Simulation summary

MgCdHg2SeTe3 (Cm) by MACE-MPA-0+D3(BJ) (machine-learned potential) → shear sound speed (polycrystalline) 1.381 km/s, Debye temperature derived from elastic moduli 144.1 K
Cr6PdPtN2 (Fm-3m), +6.75% shear strain between [001] and [110] by HSE12s → net magnetization 2.24 μB per atom
Mg2Ga2S3Te2 (P-3m1) by MACE-MPA-0+D3(BJ) (machine-learned potential) → elastic stiffness c44 9.02 GPa, Poisson's ratio (Voigt–Reuss–Hill average) 0.305
TaRhRu (P6<sub>3</sub>/mmc, no. 194) by GGA-PBEsol → DOS near E<sub>F</sub> (about ±0.2 eV) 0.504 states/eV per atom, arithmetic mean of the Voigt and Reuss shear moduli 91.82 GPa, polycrystalline Young's modulus (Hill) 248.0 GPa, elastic stiffness c11 466.8 GPa, elastic stiffness c12 238.8 GPa, elastic stiffness c13 143.0 GPa